crystal  system  method  remark  result
wurtzite AlN with 33.3% Lu on the cation sublattice  zero pressure, one Al32Lu16N48 SQS  DFT (LDA)  -  κ⊥ (static, perpendicular to c, fixed strain) 9.63; static relative permittivity εr along c at constant strain 12.62
amorphous Ga2O3  O atom (of a hydroxyl; neighbours Ga at 1.89 Å (which has 5 O), Ga at 1.96 Å (5 O); H at 0.980 Å; 0.98 Å from the defect) at interstitial H (charge -1; as a hydroxyl; nearest metals Ga at 2.4 Å, Ga at 2.4 Å, Ga at 2.5 Å, Ga at 2.8 Å and Ga at 3.2 Å)  HSE06 ΔSCF on r2SCAN geometries  a learned potential made the glass; metals trap two of the electrons, and in HSE06 such forms are almost never as stable as charge +1; includes a lasting rearrangement of the glass; without the cell's charged background, about 0.2 eV higher per unit of positive charge  core-electron binding energy shift ΔCEBE of O 1s from the O mean in the defect-free film 0.84 eV
thermal ALD of CuAl2 on Al-terminated θ-CuAl2(001) from Cu(hfac)2, then Al(N(CH3)2)3, then H2  doses: 10 Pa for 2 s then 100 Pa for 10 s then 100 Pa for 10 s, with 5 s purges, hfac: hexafluoroacetylacetonate  a mean-field microkinetic model on r2SCAN+rVV10//rev-vdW-DF2 (worse than guessing on published processes)  this model missed its lab check; the precursor already loosens a ligand as it lands; the model has no sink for the precursor's carbon, so any that stays limits growth; saturation is unsure, as dense layers rebuild the surface; no growth of CuAl2, with solid C favoured; that may be false, as this functional puts deposition too far uphill  net Al deposition per ALD cycle at 300 °C 0.00 atoms/nm²; net Cu deposition per ALD cycle at 300 °C 0.00 atoms/nm²
8-formula-unit anatase TiO2 cell containing 2 substitutional Al_Ti and 2 interstitial H_i  lowest-energy config. found, stress σ = 0, s.g. P21, ideal anatase axes a ≤ b  DFT (LDA)  the same calculation in r2SCAN+rVV10 missed its lab check  soft-mode wavenumber along a 264 cm⁻¹; polar soft-mode frequency ωSM along b 264 cm⁻¹; c-axis soft-mode frequency 324 cm⁻¹; a-axis soft-mode contribution normalized to the a-axis ionic dielectric constant 0.20; soft-mode fraction of the ionic dielectric constant along b 0.20; fraction of the c-axis ionic permittivity due to the soft mode 0.21
p(2×2) asymmetric-dimer reconstruction of clean Si(100)  Hf atom (in Cl3Hf; bonded to 3 Cl, and to 2 Si of the surface) of the adsorbed product of the step HfCl4 → HfCl3* + Cl*, coverage 0.85 × 10¹⁴ cm⁻²  r2SCAN ΔSCF on r2SCAN+rVV10 geometries  its lab check passed, but had no case like this; its calibration, in a metal, may not carry over; the product may have lower forms; less sure, as electrons probably drifted into a level that the hole pulls down; less sure for a transition metal in a compound  Hf 4f7/2 binding energy (referenced to the vacuum level of the adsorbate-free surface, calibrated to one measured line) 21.40 eV
gaseous SnClI3  name: chlorotriiodotin  ωB97X-D3(BJ)  -  Sn–Cl distance 2.300 Å; distance between the central Sn atom and a coordinating I atom 2.608 Å; ∠Cl–Sn–I 108 deg; angle subtended at Sn by two I atoms 111 deg
amorphous In-Ga-Zn oxide (In:Ga:Zn = 1:1:4)  O atom (bonded to 3 In and 1 Zn; 3.76 Å from the defect) at interstitial H (charge -1; as a hydroxyl; nearest metals In at 2.4 Å, Zn at 2.5 Å, In at 2.6 Å, Zn at 2.6 Å and Ga at 3.5 Å)  HSE06 on r2SCAN geometries  such values missed their lab check; a learned potential made the glass; it may ionize in a larger cell; metals trap two of the electrons, and in HSE06 such forms are almost never as stable as charge +1  C_Q(¹⁷O) -2.66 MHz
gaseous InMe2(CH2tBu)  name: dimethyl(neopentyl)indium  ωB97M-V//ωB97X-D3(BJ)  -  In 5p contribution to the orbital occupied by the extra electron at the optimized anion geometry 57 %; In 5s contribution to the orbital occupied by the extra electron at the optimized anion geometry 17 %; C 2p contribution to the orbital occupied by the extra electron at the optimized anion geometry 10 %; H 1s contribution to the orbital occupied by the extra electron at the optimized anion geometry 5 %; C 2s contribution to the orbital occupied by the extra electron at the optimized anion geometry 4 %; fraction of the excess-electron orbital not spanned by the occupied free-atom shells at the anion equilibrium geometry 7 %
bare c(4×4)β-reconstructed GaAs(001) surface  neutral Ge atom on Ga's site, periodic surface cell, 1.28 nm²  RPBE//r2SCAN+rVV10  r2SCAN+rVV10 missed its lab check  segregation energy from the ninth atomic layer to the third atomic layer (negative if favourable) -0.50 eV; segregation energy from the ninth atomic layer to the fifth atomic layer (negative if favourable) -0.12 eV; segregation energy from the ninth atomic layer to the seventh atomic layer (negative if favourable) 0.03 eV
reaction MoCp2Cl2* + B* → MoCp2Cl* + BCl* on Mo(110)  -  RPBE//rev-vdW-DF2  this method puts whole depositions too far uphill  reaction energy with each species adsorbed separately -2.11 eV
W substituting for Ru at the Σ5 (310)[001] symmetric tilt grain boundary in RuAl with the CsCl structure  A = 0.84 nm² per solute  DFT (r2SCAN)  not checked against measurements  lowest segregation energy, referenced to a substitutional site in bulk RuAl (negative values favour segregation) -1.18 eV
three-pulse thermal ALD process for Al3Ti with Ti(C6H6)2 first, Al(CH3)2Cl second and H2 third on Al-terminated Al3Ti(110)  doses: 10 Pa for 2 s then 100 Pa for 10 s then 100 Pa for 10 s, with 5 s purges  a mean-field microkinetic model on rev-vdW-DF2 (worse than guessing on published processes)  this model missed its lab check; the model has no sink for the precursor's carbon, so any that stays limits growth; no growth of Al3Ti, with solid TiC favoured; that may be false, as this functional puts deposition too far uphill; the lack of growth may be false, as a ligand can't leave in the model  net Al deposition per ALD cycle at 100 °C 0.00 atoms/nm²; net Ti deposition per ALD cycle at 100 °C 0.00 atoms/nm²